HSE06 gives Li on the Ga site (LiGa) (14-fold site) in ScCoGa3 (No. 221) (1 out of 18) a DOS near EF (about ±0.4 eV) of 0.320 states/eV per atom.

HSE12s gives the (110) surface plane of MoRuAl (No. 107) (6.2 Å thin film) (remark: doubtful: it includes the strain energy of another functional's geometry) a γ_surf of 2.7 J m-2.

PBEsol predicts that BaGe7As6P6 (No. 2) has a V/N of 22 A^3/atom.

LDA gives the (100) surface plane of CsRbH2Cl4 (No. 97) (10.7 Å thin film) a valence band maximum below the vacuum level of 7.1 eV.

r2SCAN predicts that a neutral Se-on-Te antisite (site 7 of 7) in WV3SeTe7 (R3m) (36-atom cell) has a DOS near EF (about ±0.4 eV) of 0.272 states/eV per atom, a spin polarization P close to the Fermi level of 36.59 %, a total spin moment per cell of 9.035 Bohr magnetons and a largest atomic spin magnetic moment of 1.257 Bohr magnetons.

r²SCAN+SOC gives LuPb2 (I4/mmm) a DOS near EF (about ±0.2 eV) of 0.828 states/eV per atom and an average electron speed at the Fermi level of 5.962 10⁵ m/s.

HISS predicts that a slab model of the (110) surface of Ru3PtGeSi3 (film thickness ~11 Å) has a WF of 5.0 eV.

AM05 gives neutral interstitial C (C_i) in YAuGa6 (No. 123) (32-atom simulation cell, with respect to the elemental phases) (remark: doubtful: it includes the strain energy of another functional's geometry) an energy of formation of 5.1 eV.

MEAM (force field) predicts that the (100) surface plane of Ni4Cu5 (No. 139) (11.2 Å thin film) has a γ_surf of 1.6 J m-2.

HSE06 gives Ta9Re2Si16 (No. 1) (pair in the far arrangement) (remark: doubtful: it includes the strain energy of another functional's geometry) a defect pairing energy (negative when pairing is favourable) of -0.370 eV.

HSE06 predicts that the (11-20) surface plane of Ca2SnTe3 (No. 164) (4.5 Å thin film) has a valence band maximum below the vacuum level of 5.3 eV.

HSE06 gives As on the Ge site (AsGe) (10-fold site) in HfTi3Ge2Si6 (No. 5) (1 out of 6) a DOS near EF (about ±0.4 eV) of 0.260 states/eV per atom.

r2SCAN gives Zn on the Ni site (ZnNi) (site 1 of 2) in Pt5Ni3 (No. 123) (with 16.7% zinc) (remark: doubtful) a total spin moment per cell of 7.42 Bohr magnetons.

PBEsol predicts that Se on the Br site (SeBr) in Cs2PtCl2Br2 (No. 25) (1 out of 8) has a total spin moment per cell of 1 Bohr magnetons and a largest atomic spin magnetic moment of 0.350 Bohr magnetons.

LDA predicts that Pt substituting for Ca (11-fold site) in Ca3SiO (Imma) (1 in 18) has a calculated HOMO-LUMO gap of 0.000 eV.

SevenNet-0 (machine-learned potential) gives Hf2FeIr2CoGa2 (P-4m2) a compression modulus of 196 GPa.